Simulation summary

| crystal | system | functional | remark | result |
|---|---|---|---|---|
| gaseous CpH | name: cyclopentadiene | ωB97X-D3(BJ) | - | q_Hirshfeld per CH group -0.01 e; q_Hirshfeld(CH2 group) 0.05 e |
| gaseous C4H2⁻ | doublet, anion of: butadiyne | ωB97X-D3(BJ) | the ion is at best metastable | q_Hirshfeld per CH group -0.33 e; Hirshfeld charge on each C atom that bears no H -0.17 e; spin population of each CH moiety from Hirshfeld analysis 0.38; Hirshfeld spin population on each C atom that bears no H 0.12 |